{"formula": "gaseous Al(CH2Ph)Cl2", "case": "name: (benzyl)dichloroaluminium", "xc": "r2SCAN-D4//ωB97X-D3(BJ)", "remark": "this method's mean absolute error is over its lab check's limit", "vertical ionization energy [eV]": 8.45}
{"formula": "a-SiO2 (4.1 OH/nm²)", "case": "reaction Ru(tmm)(CO)3 → Ru(tmm)(CO)2* + CO (Ru(tmm)(CO)3 = tricarbonyl(trimethylenemethane)ruthenium) at a full inhibitor layer of 2,2,6,6-tetramethyl-3,5-heptanedione (enol) (bound by Hthd + OH* → C11H19O2* + H2O; 1.4 per nm²), 1.45 nm² supercell", "xc": "optB88-vdW//r2SCAN+rVV10", "remark": "not checked against measurements; one patch of a glass that a learned potential made; the reference layer relaxed to a lower form; the separated products may be too high; the slab has a lower form", "reaction energy (from the separated reactants to the separated products) [eV]": 1.20}
{"formula": "nickel silicide NiSi", "sg": "Pnma", "case": "Ru_{Ni} center, element-rich limits at μi = μi(pure element) or where a vacancy formation energy reaches zero, other compounds neglected", "xc": "PBEsol on r2SCAN geometries", "remark": "not checked against measurements", "solution energy (Ni-rich, Ru from bulk Ru) [eV]": 0.06, "solution energy (Si-rich, Ru from bulk Ru) [eV]": -1.13}
{"formula": "rhodium silicide Rh2Si", "sg": "Pnma", "case": "(101) surface plane, outer planes as cut: Rh/Rh/Si/Si at depths of 0.0/0.2/0.5/1.5 Å, axes: 5.5 × 3.9 × 7.4 Å", "xc": "RPBE//rev-vdW-DF2", "remark": "not checked against measurements", "surface energy [J/m2]": 1.97}
{"formula": "otherwise bare Si(001)-2×1 surface with a full top layer of Ge atoms", "case": "reaction As (adatom) + Ge (top layer) → As (top layer) + Ge (adatom) (an adatom's exchange into the top layer), 2.36 nm² surface cell", "xc": "r2SCAN+rVV10", "remark": "not checked against measurements", "reaction energy [eV]": -0.22, "reaction energy (to the product, at the best site found) [eV]": -0.31}
{"formula": "alpha-SnO", "case": "V_{Sn}-H_{i} complex, charge -1, atom: O with 1 H at 0.97 Å and 3 Sn at 2.29 to 2.34 Å, 1.0 Å from the defect", "xc": "DFT (r2SCAN)", "Bader charge of O (ground state) [e]": -1.35, "change in the Bader charge of O (from the perfect crystal) [e]": -0.03}
{"formula": "CH3N(C)CHCH2 adsorbed on Al/Co-terminated CoAl(110)", "xc": "r2SCAN+rVV10//rev-vdW-DF2", "remark": "the same calculation in rev-vdW-DF2 missed its lab check; the slab's lower magnetic state isn't used", "formation energy (against CH4(g), NH3(g) and H2(g)) [eV]": 4.37}
{"formula": "amorphous InGaZnO4 of low density (5.53 g/cm³)", "case": "O atom (bonded to 1 In, 1 Ga and 1 Zn; 2.44 Å from the defect) at an O vacancy holding one H (charge -1; as H on metal; the missing O was bonded to 1 In and 2 Ga; nearest metals Ga at 1.6 Å, In at 2.3 Å, Ga at 2.6 Å, Zn at 3.5 Å and Ga at 3.5 Å)", "xc": "DFT (r2SCAN)", "remark": "such values missed their lab check; a learned potential made the glass; metals trap two of the electrons, and in HSE06 such forms are almost never as stable as charge +1; includes a lasting rearrangement of the glass", "quadrupole coupling C_Q of ¹⁷O [MHz]": 5.18, "field-gradient asymmetry η": 0.74}
{"formula": "isolated neutral S–Xe atom pair", "case": "lowest-lying state found, unrestricted orbitals", "xc": "scalar-relativistic r2SCAN", "net number of unpaired spins (1.3 Å apart)": 0.00, "net number of unpaired spins (1.4 Å apart)": 0.00, "net number of unpaired spins (1.5 Å apart)": 0.00, "net number of unpaired spins (1.6 Å apart)": 0.00, "net number of unpaired spins (1.8 Å apart)": 0.00, "net number of unpaired spins (2 Å apart)": 0.00}
{"formula": "splitting of the silicon model compound Si(OH)3-SiH3 at the Si-Si bond by the F⁻ anion in water", "case": "1 M etchant, 6 more waters treated explicitly, associative channel", "xc": "r2SCAN-D4/SMD//B3LYP-D4", "remark": "this method missed its lab check", "Gibbs energy barrier at 25 °C (largest rise from the reactants or any minimum reached first) [kJ/mol]": 49.0, "log10 of the Eyring rate per bond in s⁻¹ (25 °C, 1 mol/L of etchant)": 4.2}
{"formula": "beta-SiC", "case": "W_{C} center, +4 charge state, W relaxes to an interstitial-like position next to the vacated site, phonon scattering by free carriers not included", "xc": "r2SCAN + T-matrix and Boltzmann transport", "remark": "this method missed its lab check on dopants that give free carriers; the defect's scattering is probably a little low; may not be converged in the phonon mesh; rough, as it's largely extrapolated to long waves", "lattice thermal conductivity at 300 K (1e21 defects/cm³) [W/(m K)]": 29.9}
{"formula": "the gas-phase dissociative ionization e⁻ + BCl3(PH3) → BCl3⁺ + PH3 + 2 e⁻", "xc": "CCSD(T)//ωB97X-D3(BJ)", "remark": "not checked against measurements", "thermochemical threshold energy at 0 K [eV]": 11.75}
{"formula": "the Al vacancy on Al/Y-terminated D019 Al3Y(10-10)", "case": "ideal cut, lowest-energy termination", "xc": "RPBE + transition-state theory with r2SCAN vibrations", "remark": "the same calculation in r2SCAN missed its lab check on pure metals' adatoms; a lower path may exist; an unusually large prefactor, for which the harmonic approximation is untested", "log10 of the defect's own diffusion coefficient in cm²/s at 300 °C (across [001])": -20.6, "log10 of the surface mass-transport diffusivity δD in cm³/s at 100 °C (across [001], stoichiometric crystal)": -53.7, "log10 of the surface mass-transport diffusivity δD in cm³/s at 300 °C (across [001], stoichiometric crystal)": -37.2, "log10 of the surface mass-transport diffusivity δD in cm³/s at 400 °C (across [001], stoichiometric crystal)": -32.6}
{"formula": "the intermediate in the aqueous cleavage of the Si-O bond of Si(CH3)2F-OSiH3 (a cluster model of a low-k organosilicate) by acid hydrolysis with H3O⁺", "case": "3 further explicit waters, etchant at 1 mol/L, associative path; at this point: adduct", "xc": "ωB97M-V/SMD//B3LYP-D4", "remark": "a structure keeps a stray imaginary mode", "Si-O Wiberg bond order (bond to the leaving group)": 0.30, "intrinsic atomic orbital charge on the central Si [e]": 1.71, "intrinsic atomic orbital charge on the leaving O [e]": -0.85}
{"formula": "gaseous bis(trimethylsilyl)tellurium (Te(SiMe3)2)", "case": "C atom (bonded to 3 H and Si; one of 6 alike), isolated molecule", "xc": "HSE06 ΔSCF on r2SCAN+rVV10 geometries", "remark": "its lab check passed, but lacked some of these elements", "core-level C 1s binding energy (from the vacuum level, calibrated to one measured line) [eV]": 289.75, "core-level C 1s binding-energy shift (relative to C bonded to 4 H in gaseous CH4) [eV]": -1.09}
{"formula": "aqueous cleavage of the Si-C bond of Si(OH)3-CH2OH (a cluster model of a low-k film, as made or after a plasma) by water", "case": "3 additional explicit water molecules, pure water, associative mechanism", "xc": "DLPNO-CCSD(T)/CBS//B3LYP-D4 plus ωB97M-V/SMD solvation", "remark": "this method missed its lab check; the change with temperature is unreliable", "log10 of the Eyring rate per bond in s⁻¹ (80 °C, in pure water)": -14.7, "log10 of the Eyring rate per bond in s⁻¹ (160 °C, in pure water)": -11.3}
{"formula": "bare AlN(10-10)", "case": "band of the antisymmetric C-H stretch of CH3 bonded to Si (the higher in wavenumber of 2 such; 2 modes per cell) at the reacting site after the step SiMe3(NMe2) → SiMe3* + NMe2*, 0.9 nm² cell", "xc": "r2SCAN+rVV10", "remark": "the product may have lower forms", "mean length of the stretching bonds [Å]": 1.089, "Cartesian force constant between the bond's two atoms (along the bond) [eV/Å²]": 31.0}
{"formula": "interstitial Ni inside the layer in free-standing monolayer 2H-MoTe2", "xc": "r2SCAN+rVV10", "remark": "such values missed their lab check", "transition level above valence band (+1/0) [eV]": -0.15, "transition level below conduction band (+1/0) [eV]": 1.32, "transition level relative to the vacuum level (+1/0) [eV]": -5.22, "transition level above valence band (0/-1) [eV]": 1.23, "transition level below conduction band (0/-1) [eV]": -0.06, "transition level relative to the vacuum level (0/-1) [eV]": -3.85}
{"formula": "intermediate of the gas-phase ligand exchange Pt(MeCp)(CH3)3 + Al(CH3)3 → Pt(CH3)4 + Al(MeCp)(CH3)2", "case": "singlet state, old and new bonds both present", "xc": "ωB97X-D3(BJ)", "entropy at 298 K and 1 bar relative to the separated reactants [J/(mol K)]": -226.3, "Pt-Al distance (additional bond between the two reactants) [Å]": 2.48, "Pt-Al Mayer bond order (additional bond between the two reactants)": 0.24, "Pt-C distance (additional bond between the two reactants) [Å]": 2.36, "Pt-C Mayer bond order (additional bond between the two reactants)": 0.35, "total Hirshfeld charge on the first reactant's atoms [e]": 0.05}
{"formula": "scandium silicide ScSi", "sg": "Cmcm", "case": "Si_{i} center", "xc": "PBEsol + defect scattering theory", "remark": "not checked against measurements", "residual resistivity in the dilute limit (averaged over directions) [μΩ cm per at.%]": 44.1}
{"formula": "SiI3OCH3* → CH3O* + SiI3* on Si-terminated NbSi2(10-12)", "xc": "harmonic transition-state theory on rev-vdW-DF2", "remark": "this method missed its lab check on barriers; the path may rise further; a lower path, on which other bonds change too, may exist; only an estimate, as no saddle converged; further bonds break past the saddle", "log10 of the forward rate constant in s⁻¹ (200 °C)": 10.6, "log10 of the forward rate constant in s⁻¹ (300 °C)": 11.0, "log10 of the forward rate constant in s⁻¹ (400 °C)": 11.3, "log10 of the backward rate constant in s⁻¹ (300 °C, per site at unit coverages)": -0.6, "log10 of the reaction probability per collision from the gas (300 °C)": -0.6}
{"formula": "reaction Al(CH3CH(CH2)CH3)2* → Al(CH3CH(CH2)CH3)* + CH3CH(CH2)CH3* on Al-terminated Al3Ti(110)", "xc": "harmonic transition-state theory on RPBE//rev-vdW-DF2", "remark": "no saddle was found on the path", "log10 of the forward rate constant in s⁻¹ (200 °C)": 10.4, "log10 of the forward rate constant in s⁻¹ (300 °C)": 10.8, "log10 of the forward rate constant in s⁻¹ (400 °C)": 11.2, "log10 of the backward rate constant in s⁻¹ (300 °C, per site at unit coverages)": 9.7}
{"formula": "pristine Mo(110)", "case": "reaction Hf(NMe2)4 → Hf(NMe2)3* + NMe2* (Hf(NMe2)4 = tetrakis(dimethylamido)hafnium), 1.12 nm² supercell", "xc": "r2SCAN+rVV10", "remark": "not checked against measurements", "reaction energy (from the separated reactants to the adsorbed products) [eV]": -3.84}
{"formula": "gaseous Ir(allyl)", "case": "name: (allyl)iridium", "xc": "binary-encounter-Bethe (BEB) theory on Hartree-Fock orbitals with an ωB97M-V threshold", "remark": "not checked against measurements; Hartree-Fock's electronic state may differ from DFT's", "peak total electron-impact ionization cross section [Å²]": 15.8, "electron energy at the peak of the ionization cross section [eV]": 68}